DFT results

Formula & Symmetry & Case & Theory & Mean radial displacement of the defect's first coordination shell (positive outward) [angstrom] & Maximum host-atom displacement Δr$_{max}$ [angstrom] \\
\hline
triclinic Ta$_{2}$Sn$_{3}$SSe$_{9}$ & P1 & neutral Se vacancy defect (Vac$_\text{Se}$) (site 9 of 9), 30-atom host supercell & r²SCAN+D3(BJ) & 0.056 & 0.508 \\